Relaxed structures from a DFT study of CH3CHI adsorbed on Ru(0001) precovered with 2.9 tmm per nm²

They can include metastable forms and reference structures, such as a clean host or a free molecule. Learned potentials proposed many of the starting structures, and made any amorphous part.

A slab (C14H22IRu64), relaxed in rev-vdW-DF2 with the first 32 atoms held:
101
Lattice="10.8425 0 0 -5.4212 9.3898 0 0 0 25" pbc="T T F"
Ru 0 1.565 6
Ru 2.711 1.565 6
Ru 5.421 1.565 6
Ru 8.132 1.565 6
Ru -1.355 3.912 6
Ru 1.355 3.912 6
Ru 4.066 3.912 6
Ru 6.777 3.912 6
Ru -2.711 6.26 6
Ru 0 6.26 6
Ru 2.711 6.26 6
Ru 5.421 6.26 6
Ru -4.066 8.607 6
Ru -1.355 8.607 6
Ru 1.355 8.607 6
Ru 4.066 8.607 6
Ru 1.355 0.783 8.138
Ru 4.066 0.783 8.138
Ru 6.777 0.783 8.138
Ru 9.487 0.783 8.138
Ru 0 3.13 8.138
Ru 2.711 3.13 8.138
Ru 5.421 3.13 8.138
Ru 8.132 3.13 8.138
Ru -1.355 5.477 8.138
Ru 1.355 5.477 8.138
Ru 4.066 5.477 8.138
Ru 6.777 5.477 8.138
Ru -2.711 7.825 8.138
Ru 0 7.825 8.138
Ru 2.711 7.825 8.138
Ru 5.421 7.825 8.138
Ru 1.368 3.895 10.245
Ru -0.013 1.57 10.278
Ru 2.718 1.569 10.252
Ru 5.439 1.569 10.281
Ru 8.135 1.566 10.258
Ru -1.359 3.901 10.268
Ru 4.071 3.896 10.267
Ru 6.785 3.906 10.262
Ru -2.722 6.265 10.28
Ru 0.002 6.268 10.251
Ru 2.71 6.263 10.255
Ru 5.438 6.261 10.266
Ru -4.048 8.602 10.266
Ru -1.356 8.604 10.263
Ru 1.364 8.618 10.255
Ru 4.062 8.618 10.26
Ru 1.374 0.803 12.309
Ru 4.057 0.792 12.316
Ru -1.342 5.507 12.306
Ru 1.272 5.498 12.291
Ru 4.069 5.484 12.273
Ru -0.003 7.841 12.289
Ru 2.745 7.775 12.336
Ru 5.437 7.847 12.283
Ru 6.792 0.737 12.375
Ru 9.505 0.771 12.36
Ru -0.007 3.116 12.359
Ru 5.407 3.112 12.371
Ru 2.706 3.221 12.37
Ru 8.114 3.165 12.377
Ru 6.711 5.497 12.355
Ru -2.693 7.809 12.417
C 0.307 5.653 14.216
C 2.401 4.178 14.38
C 0.953 4.357 14.368
H -0.799 5.573 14.369
C 6.997 0.22 14.494
C 9.504 0.505 14.499
C 5.357 3.091 14.542
C 0.126 3.191 14.513
C 7.839 3.552 14.486
C 6.46 3.996 14.476
C 6.197 5.417 14.456
C 3.108 7.62 14.466
C 2.916 9.043 14.476
H 2.979 5.09 14.587
C -2.873 7.95 14.551
I 2.78 0.763 14.671
H 5.166 5.674 14.731
H 10.418 0.005 14.849
H -2.339 4.354 14.824
H 0.682 6.507 14.785
H 4.121 7.312 14.756
H -3.937 7.897 14.832
H 0.797 8.897 14.807
H 5.542 2.091 14.916
H 0.626 2.313 14.916
H 9.373 1.479 14.961
H 8.016 2.626 15.039
H -0.84 3.367 14.972
H 4.459 3.536 14.953
H 6.916 6.012 15.012
H 2.342 7.026 14.966
H 6.931 1.144 15.07
H 2.707 3.385 15.075
H -0.947 7.661 15.535
H -2.077 6.306 15.729
C -2.007 7.405 15.674
H -2.322 7.79 16.66

A slab (C14H22IRu64), relaxed in rev-vdW-DF2 with the first 32 atoms held:
101
Lattice="10.8425 0 0 -5.4212 9.3898 0 0 0 25" pbc="T T F"
Ru 0 1.565 6
Ru 2.711 1.565 6
Ru 5.421 1.565 6
Ru 8.132 1.565 6
Ru -1.355 3.912 6
Ru 1.355 3.912 6
Ru 4.066 3.912 6
Ru 6.777 3.912 6
Ru -2.711 6.26 6
Ru 0 6.26 6
Ru 2.711 6.26 6
Ru 5.421 6.26 6
Ru -4.066 8.607 6
Ru -1.355 8.607 6
Ru 1.355 8.607 6
Ru 4.066 8.607 6
Ru 1.355 0.783 8.138
Ru 4.066 0.783 8.138
Ru 6.777 0.783 8.138
Ru 9.487 0.783 8.138
Ru 0 3.13 8.138
Ru 2.711 3.13 8.138
Ru 5.421 3.13 8.138
Ru 8.132 3.13 8.138
Ru -1.355 5.477 8.138
Ru 1.355 5.477 8.138
Ru 4.066 5.477 8.138
Ru 6.777 5.477 8.138
Ru -2.711 7.825 8.138
Ru 0 7.825 8.138
Ru 2.711 7.825 8.138
Ru 5.421 7.825 8.138
Ru -0.002 1.579 10.244
Ru 8.143 1.573 10.245
Ru 2.726 1.574 10.251
Ru 5.423 1.574 10.258
Ru -1.349 3.913 10.265
Ru 1.355 3.9 10.277
Ru 4.071 3.915 10.263
Ru 6.779 3.918 10.295
Ru 5.421 6.249 10.257
Ru -2.705 6.257 10.275
Ru 0.003 6.275 10.266
Ru 2.724 6.251 10.267
Ru -4.063 8.599 10.261
Ru -1.347 8.605 10.262
Ru 1.342 8.608 10.267
Ru 4.076 8.599 10.27
Ru 9.41 0.749 12.307
Ru 1.347 0.798 12.28
Ru 4.009 0.758 12.319
Ru 6.782 0.81 12.299
Ru -1.317 5.525 12.343
Ru 1.354 5.464 12.296
Ru -2.671 7.816 12.293
Ru 2.704 7.812 12.281
Ru 5.489 7.872 12.346
Ru -0.008 3.037 12.367
Ru 5.41 3.1 12.371
Ru 2.699 3.156 12.363
Ru 8.137 3.158 12.368
Ru 4.085 5.536 12.385
Ru 6.796 5.503 12.366
Ru 0.046 7.877 12.409
C 8.572 0.7 14.288
H 7.472 0.747 14.432
C 3.502 0.815 14.403
C 9.18 2.016 14.414
C -0.225 2.209 14.427
H 1.88 7.581 14.361
C 0.778 7.786 14.396
C 3.822 2.226 14.458
C 5.198 2.667 14.482
C 2.742 3.163 14.526
C 8.325 3.16 14.521
C 6.845 5.778 14.505
C 4.35 6.086 14.498
C 5.696 6.65 14.472
C 5.913 8.07 14.472
H 0.353 1.297 14.634
H 2.459 0.607 14.677
I 0.163 5.598 14.72
H -3.907 8.352 14.749
H 5.879 1.872 14.799
H -3.07 6.255 14.85
H 4.19 0.135 14.891
H 1.833 2.747 14.944
H -2.041 4.07 14.884
H 2.958 4.154 14.908
H 3.593 6.793 14.864
H 3.557 9.265 14.88
H 7.364 2.974 14.99
H 5.366 3.592 15.04
H 6.681 4.812 14.974
H 5.166 8.682 14.975
H 0.088 3.019 15.099
H 4.305 5.152 15.065
H 6.112 0.12 15.743
C 0.507 8.424 15.757
H -0.528 8.271 16.092
H 1.169 7.997 16.53
